DFT results

Formula & Symmetry & Case & Method & Remark & Result \\
\hline
AlTaGe & #63 & - & DFT-LDA & - & electronic density of states near the Fermi level (within about 0.2 eV) 0.282 states/eV per atom \\
ZrTaSnS6 & Cm & +1% biaxial strain in the (001) plane & LAK & - & electronic density of states near the Fermi level (within about 0.2 eV) 0.263 states/eV per atom \\
LaMn2Si2C & P4/mmm & spins ferromagnetic & BLYP & - & formation energy from the elements -0.3 eV/atom \\
CS$_{2}$ & #136 & - & PET-OMAD-S+D3(BJ) (machine-learned potential) & doubtful: it relaxed to a cell whose proportions differ from the given one's by over 8% & average volume per atom 24 A^3/atom \\
RbSbV2O6 & I-42m & at 6 GPa & DFT (r2SCAN) & - & change in cell volume -2.899 % \\
Bi$_{3}$Ag$_{4}$Cd$_{4}$Sb & #107 & - & hybrid DFT (HSE06) & - & formation energy from the elements 0.0 eV/atom \\
AlNaS$_{2}$ & #166 & - & DFT (r2SCAN) & - & average volume per atom 21 A^3/atom \\
Al$_{2}$Ni$_{2}$LaMg & #164 & - & DFT (r2SCAN) & - & calculated electronic band gap 0.0 eV \\
Sn$_{2}$CoFeLa$_{6}$ & #107 & -1% axial strain in the [100] direction & SevenNet-l3i5 (machine-learned potential) & doubtful & strain energy E$_{s}$ 0.320 meV per atom; uniaxial stress (tension positive) -0.341 GPa \\
HoNaRbKF$_{6}$ & #131 & - & SevenNet-l3i5 (machine-learned potential) & - & polycrystalline shear wave velocity 2.259 km/s; Debye temperature Θ$_{D}$ from the average sound velocity 284.6 K \\
Pb3Te4 & R-3m & - & rev-vdW-DF2 & - & lattice parameter along the a axis 4.478 Å; c lattice constant 41.49 Å; density ρ 7.825 g/cc; nearest-neighbor distance averaged over all atoms 3.159 Å \\
Ga2AsBi & I-42d & - & WC & - & average volume per atom 27 A^3/atom \\